First-principles data

According to r2SCAN+rVV10 with HSE06 band edges, Tb on Ge's site in Ge4Te3Se (R3m) (site 9b at 0.16 0.84 0.33) (remark: 4f levels left out) has a transition level above valence band (+1/0) of 0.48 eV and a transition level below conduction band (+1/0) of 0.00 eV.